According to r²SCAN+U+rVV10 shifted to the HSE06 gap, Rb3VBr6 (rubidium vanadium bromide) (space group P2_1/c) has a long-wavelength index of refraction of 1.74, an ion-clamped dielectric constant of 3.04, a n(589 nm) of 1.79, a static electronic birefringence of 0.008, a Δn(589 nm) of 0.010 and a reciprocal dispersive power of 20.

According to r²SCAN+rVV10 shifted to the HSE06 gap, C7H9Cl4Hg2NO (space group P-1) has a long-wavelength index of refraction of 1.82, an ion-clamped dielectric constant of 3.33, a n(589 nm) of 1.87, a static electronic birefringence of 0.189, a Δn(589 nm) of 0.205 and a reciprocal dispersive power of 26.

At the r²SCAN shifted to the HSE06 gap level, half-Heusler NbRuSb shows a long-wavelength index of refraction of 4.20, an ion-clamped dielectric constant of 17.7, a n(589 nm) of 5.49, a photon energy hν at the 1 per micron onset of direct absorption of 2.33 eV, a theoretical blueshift of the absorption onset from the bandgap of 1.31 eV and a photon energy hν at the 10 per micron onset of direct absorption of 2.41 eV.

At the r²SCAN+rVV10 shifted to the HSE06 gap level, C5H5Br2N3 (space group Pbcn) shows a long-wavelength index of refraction of 1.91, an ion-clamped dielectric constant of 3.67, a n(589 nm) of 1.99, a static electronic birefringence of 0.047, a Δn(589 nm) of 0.030 and a reciprocal dispersive power of 16.

At the r²SCAN shifted to the HSE06 gap level, Li3InAs2 (lithium indium arsenide) (space group Ibam) shows a long-wavelength index of refraction of 3.07, an ion-clamped dielectric constant of 9.42, a n(589 nm) of 3.94, a static electronic birefringence of 0.291, a Δn(589 nm) of 0.776 and a photon energy hν at the 1 per micron onset of direct absorption of 1.75 eV.

At the r²SCAN+rVV10 shifted to the HSE06 gap level, C13H22O2 (space group P2_1) shows a long-wavelength index of refraction of 1.62, an ion-clamped dielectric constant of 2.62, a n(589 nm) of 1.63, a static electronic birefringence of 0.058, a Δn(589 nm) of 0.064 and a reciprocal dispersive power of 58.

At the r²SCAN+rVV10 shifted to the HSE06 gap level, Ba3Se2S (space group P-3m1) shows a long-wavelength index of refraction of 2.16, an ion-clamped dielectric constant of 4.67, a n(589 nm) of 2.28, a static electronic birefringence of 0.002, a Δn(589 nm) of 0.002 and a reciprocal dispersive power of 12.

According to r²SCAN shifted to the HSE06 gap, LiAgInF6 (lithium silver indium fluoride) (space group P4_2nm) has a long-wavelength index of refraction of 1.61, an ion-clamped dielectric constant of 2.60, a n(589 nm) of 1.67, a static electronic birefringence of 0.066, a Δn(589 nm) of 0.113 and a photon energy hν at the 1 per micron onset of direct absorption of 2.67 eV.